Calculated properties

PtNiH₆ (space group R-3, no. 148) by GGA-PBEsol → volume 7 Å^3/atom
BiSbTe₂Br₂ (space group Pm, no. 6) by rVV10 → m_h* (harmonic average over directions) 0.726 m_e, shear modulus (VRH average) 13.77 GPa, isotropic Young's modulus in the Voigt–Reuss–Hill (VRH) scheme 35.17 GPa, polycrystalline Poisson's ratio ν (Hill average) 0.277